formula; space group; case; theory; result
Al6P2As3Sb; #8; (010) surface, thickness t = 12.1 Å; PW91; IP 5.22 eV
Ta4C3N; #42; -; DFT-PBEsol; mean atomic volume 11.1 A^3/atom
ordered CuI0.25Cl0.75; #215; -; GFN1-xTB (tight binding); "aggregate compressional wave velocity VP 4.146 km/s; shear sound speed (polycrystalline) 1.787 km/s; θD from elastic constants 211.7 K"
ordered Si0.5Ge0.5; #156; (11-20) surface, 7.9 Å film with H-terminated surfaces; PET-MAD-S 1.6 (machine-learned potential); surface formation energy with respect to the bulk and H2 molecules 0.315 J/m^2